Calculated properties

With ωB97M-V/C-PCM//B3LYP-D4, we obtain for the aqueous Si(CH2SiH3)2F-CH2SiH3 + H3O⁺ acid hydrolysis reaction (Si–C cleavage, cluster model of SiC or SiCO) (3 further explicit waters, etchant at 1 mol/L, direct path with no adduct) (remark: this method missed its lab check; probably too high, as the hydronium must stay beside the bond) a largest free energy barrier at 25 °C measured from the reactants or any preceding minimum of 175.1 kJ mol⁻¹ and a common logarithm of the transition-state theory (TST) rate per bond per second in 1 molar etchant at 25 °C of -17.9.